{"compound": "Au2Ga", "space_group": "Cmc2_1, #36", "system": "structure optimized with r2SCAN, axes chosen so that b > c > a", "method": "r2SCAN+SOC", "ballistic conductance per area (across the (111) plane) [×10¹⁵ S/m²]": 0.303}
{"compound": "BaAl2Si2", "space_group": "I4/mmm, #139", "system": "structure optimized with r2SCAN", "method": "r2SCAN+SOC", "ballistic conductance per area (across the (001) plane) [×10¹⁵ S/m²]": 0.168, "ballistic conductance per area (across the (100) plane) [×10¹⁵ S/m²]": 0.190, "ballistic conductance per area (across the (110) plane) [×10¹⁵ S/m²]": 0.195, "ballistic conductance per area (across the (101) plane) [×10¹⁵ S/m²]": 0.191, "ballistic conductance per area (across the (111) plane) [×10¹⁵ S/m²]": 0.196}
{"compound": "δ′-Al3Li", "space_group": "Pm-3m", "system": "r2SCAN structure", "method": "LAK", "ballistic conductance per area (across the (001) plane) [×10¹⁵ S/m²]": 0.897, "ballistic conductance per area (across the (110) plane) [×10¹⁵ S/m²]": 0.904, "ballistic conductance per area (across the (111) plane) [×10¹⁵ S/m²]": 0.880}
{"compound": "MoP", "space_group": "P-6m2", "system": "r2SCAN structure", "method": "r2SCAN+SOC", "ballistic conductance per area (across the (0001) plane) [×10¹⁵ S/m²]": 0.738, "ballistic conductance per area (across the (10-10) plane) [×10¹⁵ S/m²]": 0.594, "ballistic conductance per area (across the (11-20) plane) [×10¹⁵ S/m²]": 0.601, "ballistic conductance per area (across the (10-11) plane) [×10¹⁵ S/m²]": 0.684}
{"compound": "Y2Zn17", "space_group": "R-3m, #166", "system": "structure optimized with r2SCAN", "method": "r2SCAN+SOC", "ballistic conductance per area (across the (0001) plane) [×10¹⁵ S/m²]": 0.387, "ballistic conductance per area (across the (10-10) plane) [×10¹⁵ S/m²]": 0.380, "ballistic conductance per area (across the (11-20) plane) [×10¹⁵ S/m²]": 0.375, "ballistic conductance per area (across the (10-11) plane) [×10¹⁵ S/m²]": 0.387}
{"compound": "B2 ScCd", "system": "structure optimized with r2SCAN", "method": "r2SCAN", "ballistic conductance per area (across the (001) plane) [×10¹⁵ S/m²]": 0.567, "ballistic conductance per area (across the (110) plane) [×10¹⁵ S/m²]": 0.653, "ballistic conductance per area (across the (111) plane) [×10¹⁵ S/m²]": 0.679}
{"compound": "Lu3Ni6Si2", "space_group": "Im-3m", "system": "r2SCAN structure", "method": "r2SCAN", "ballistic conductance per area (across the (001) plane) [×10¹⁵ S/m²]": 0.146, "ballistic conductance per area (across the (110) plane) [×10¹⁵ S/m²]": 0.147, "ballistic conductance per area (across the (111) plane) [×10¹⁵ S/m²]": 0.149}
{"compound": "LuAuSi", "space_group": "P-6m2, #187", "system": "structure optimized with r2SCAN", "method": "HSE06", "ballistic conductance per area (across the (0001) plane) [×10¹⁵ S/m²]": 0.0771, "ballistic conductance per area (across the (10-10) plane) [×10¹⁵ S/m²]": 0.0922, "ballistic conductance per area (across the (11-20) plane) [×10¹⁵ S/m²]": 0.0928, "ballistic conductance per area (across the (10-11) plane) [×10¹⁵ S/m²]": 0.0950}
{"compound": "rock-salt YP", "space_group": "Fm-3m, #225", "system": "structure optimized with r2SCAN", "method": "r2SCAN+SOC", "ballistic conductance per area (across the (001) plane) [×10¹⁵ S/m²]": 0.0708, "ballistic conductance per area (across the (110) plane) [×10¹⁵ S/m²]": 0.0718, "ballistic conductance per area (across the (111) plane) [×10¹⁵ S/m²]": 0.0732}
{"compound": "BaPdAs", "space_group": "P-6m2, #187", "system": "structure optimized with r2SCAN", "method": "PBEsol", "remark": "without dispersion, so weakly bound layers or chains may lie too far apart", "ballistic conductance per area (across the (0001) plane) [×10¹⁵ S/m²]": 0.139, "ballistic conductance per area (across the (10-10) plane) [×10¹⁵ S/m²]": 0.514, "ballistic conductance per area (across the (11-20) plane) [×10¹⁵ S/m²]": 0.522, "ballistic conductance per area (across the (10-11) plane) [×10¹⁵ S/m²]": 0.423}
{"compound": "SrAl2H2", "space_group": "P-3m1, #164", "system": "structure optimized with r2SCAN", "method": "r2SCAN", "ballistic conductance per area (across the (0001) plane) [×10¹⁵ S/m²]": 0.0484, "ballistic conductance per area (across the (10-10) plane) [×10¹⁵ S/m²]": 0.0592, "ballistic conductance per area (across the (11-20) plane) [×10¹⁵ S/m²]": 0.0591, "ballistic conductance per area (across the (10-11) plane) [×10¹⁵ S/m²]": 0.0554}
{"compound": "Pt3Ge", "space_group": "I4/mcm, #140", "system": "structure optimized with r2SCAN", "method": "HSE06", "remark": "the lattice has imaginary phonons at 295 K in one or more functionals", "ballistic conductance per area (across the (001) plane) [×10¹⁵ S/m²]": 0.0963, "ballistic conductance per area (across the (100) plane) [×10¹⁵ S/m²]": 0.104, "ballistic conductance per area (across the (110) plane) [×10¹⁵ S/m²]": 0.0964, "ballistic conductance per area (across the (101) plane) [×10¹⁵ S/m²]": 0.102, "ballistic conductance per area (across the (111) plane) [×10¹⁵ S/m²]": 0.0997}
{"compound": "Mg3Ni2Ga", "space_group": "Fd-3m, #227", "system": "structure optimized with r2SCAN", "method": "r2SCAN+SOC", "ballistic conductance per area (across the (001) plane) [×10¹⁵ S/m²]": 0.480, "ballistic conductance per area (across the (110) plane) [×10¹⁵ S/m²]": 0.503, "ballistic conductance per area (across the (111) plane) [×10¹⁵ S/m²]": 0.479}
{"compound": "Y4Rh9Si5", "space_group": "R-3m, #166", "system": "structure optimized with r2SCAN", "method": "HSE06", "ballistic conductance per area (across the (0001) plane) [×10¹⁵ S/m²]": 0.460, "ballistic conductance per area (across the (10-10) plane) [×10¹⁵ S/m²]": 0.257, "ballistic conductance per area (across the (11-20) plane) [×10¹⁵ S/m²]": 0.257, "ballistic conductance per area (across the (10-11) plane) [×10¹⁵ S/m²]": 0.260}
{"compound": "Ca3Pd", "space_group": "Pnma, #62", "system": "after r2SCAN structural relaxation, unit cell with c < a < b", "method": "r2SCAN", "ballistic conductance per area (across the (111) plane) [×10¹⁵ S/m²]": 0.275}
{"compound": "RbAu5", "space_group": "P6/mmm, #191", "system": "structure optimized with r2SCAN", "method": "LAK", "ballistic conductance per area (across the (0001) plane) [×10¹⁵ S/m²]": 0.469, "ballistic conductance per area (across the (10-10) plane) [×10¹⁵ S/m²]": 0.333, "ballistic conductance per area (across the (11-20) plane) [×10¹⁵ S/m²]": 0.336, "ballistic conductance per area (across the (10-11) plane) [×10¹⁵ S/m²]": 0.441}